| compound | space group | system | theory | remark | result |
|---|---|---|---|---|---|
| B1 TiC | - | Ru incorporated on the Ti sublattice | RPBE | not checked against measurements | isotropic elastic dipole (positive for lattice expansion) -2.1 eV |
| W | Im-3m | Mn on W's site | DFT (r2SCAN) | the same calculation in PBEsol missed its lab check | isotropic elastic dipole (positive for lattice expansion) -4.4 eV |
| periclase (MgO) | - | Pb incorporated on the Mg sublattice, in its lowest form at each charge | hybrid DFT (HSE06) | not checked against measurements | principal value of the isotropic elastic dipole tensor, P, for q = +2 and EF = E_VBM (positive = expansive) 13.4 eV |
| NiSi2 | Fm-3m | P on Ni's site | DFT (PBEsol) | not checked against measurements | isotropic elastic dipole (positive for lattice expansion) 8.5 eV |
| diamond-cubic Ge | No. 227 | Ca interstitial defect, in the lowest form on its migration path | DFT (PBEsol) | the same calculation in r2SCAN missed its lab check | principal value of the isotropic elastic dipole tensor, P, for q = +2 and EF = E_VBM (positive = expansive) 12.4 eV |
| diamond cubic Si | Fd-3m | interstitial Si, in its lowest form at each charge | hybrid DFT (HSE06) | - | principal value of the isotropic elastic dipole tensor, P, for q = +2 and EF = E_VBM (positive = expansive) 7.6 eV |
| Au | Fm-3m | Fe on Au's site | DFT (PBEsol) | this method missed its lab check | isotropic elastic dipole (positive for lattice expansion) -4.2 eV |
| B2 RuAl | Pm-3m | Zr on Ru's site | RPBE | not checked against measurements | isotropic elastic dipole (positive for lattice expansion) 13.1 eV |
| B2 NiAl | Pm-3m | Hf on Al's site | RPBE | not checked against measurements | isotropic elastic dipole (positive for lattice expansion) 9.0 eV |
| β-SiC | - | N incorporated on the C sublattice, in its lowest form at each charge | DFT (r2SCAN) | not checked against measurements | principal value of the isotropic elastic dipole tensor, P, for q = +1 and EF = E_VBM (positive = expansive) -3.8 eV |
| rock-salt TaC | - | Sn incorporated on the Ta sublattice | RPBE | not checked against measurements | isotropic elastic dipole (positive for lattice expansion) 9.1 eV |
| cubic InP | No. 216 | Li interstitial defect, in the lowest form on its migration path | DFT (r2SCAN) | this method missed its lab check | principal value of the isotropic elastic dipole tensor, P, for q = +1 and EF = E_VBM (positive = expansive) 3.6 eV |
| Nb | Im-3m | Mg on Nb's site | RPBE | the same calculation in PBEsol missed its lab check | isotropic elastic dipole (positive for lattice expansion) 2.2 eV |
| fluorite-type CoSi₂ | - | Mn incorporated on the Co sublattice | DFT (r2SCAN) | not checked against measurements | isotropic elastic dipole (positive for lattice expansion) 5.6 eV |
| zinc-blende SiGe | F-43m | Se on Si's site, an ordered alloy, in its lowest form at each charge | hybrid DFT (HSE06) | not checked against measurements | principal value of the isotropic elastic dipole tensor, P, for q = +2 and EF = E_VBM (positive = expansive) 5.1 eV |
| BN | F-43m | Be on B's site, in its lowest form at each charge | DD-r²SCAN | not checked against measurements | principal value of the isotropic elastic dipole tensor, P, for q = -1 and EF = E_VBM (positive = expansive) 7.0 eV |
| C | No. 227 | Co on a lattice site, in its lowest form at each charge | hybrid DFT (HSE06) | - | principal value of the isotropic elastic dipole tensor, P, for q = +1 and EF = E_VBM (positive = expansive) 21.0 eV |
| Ag | Fm-3m | Nb on Ag's site | DFT (r2SCAN) | the same calculation in PBEsol missed its lab check | isotropic elastic dipole (positive for lattice expansion) 1.4 eV |
| fluorite CaF₂ | - | La incorporated on the Ca sublattice, in its lowest form at each charge | DFT (r2SCAN) | not checked against measurements | principal value of the isotropic elastic dipole tensor, P, for q = +1 and EF = E_VBM (positive = expansive) 5.9 eV |
| Cu | No. 225 | Mo on a lattice site | DFT (PBEsol) | this method missed its lab check | isotropic elastic dipole (positive for lattice expansion) 5.7 eV |
| Ta | No. 229 | Re on a lattice site | DFT (r2SCAN) | the same calculation in PBEsol missed its lab check | isotropic elastic dipole (positive for lattice expansion) -5.3 eV |
| Al | No. 225 | B interstitial defect, in the lowest form on its migration path | DFT (r2SCAN) | the same calculation in PBEsol missed its lab check | isotropic elastic dipole (positive for lattice expansion) 6.3 eV |
| zinc-blende GaP | No. 216 | Li interstitial defect, in the lowest form on its migration path | DFT (PBEsol) | not checked against measurements | principal value of the isotropic elastic dipole tensor, P, for q = +1 and EF = E_VBM (positive = expansive) 4.6 eV |
| cubic BAs | No. 216 | As vacancy, in its lowest form at each charge | hybrid DFT (HSE06) | the same atoms are lower as another defect; not checked against measurements | principal value of the isotropic elastic dipole tensor, P, for q = +1 and EF = E_VBM (positive = expansive) -1.1 eV |
| rock-salt TiN | Fm-3m | Al on Ti's site | RPBE | not checked against measurements | isotropic elastic dipole (positive for lattice expansion) -2.9 eV |
| bcc Mo | - | Li on a lattice site | DFT (PBEsol) | this method missed its lab check | isotropic elastic dipole (positive for lattice expansion) -5.0 eV |
| rock-salt ZrN | No. 225 | Si incorporated on the Zr sublattice | RPBE | not checked against measurements | isotropic elastic dipole (positive for lattice expansion) -8.4 eV |
| Rh | No. 225 | Al on a lattice site | DFT (r2SCAN) | the same calculation in PBEsol missed its lab check | isotropic elastic dipole (positive for lattice expansion) -0.3 eV |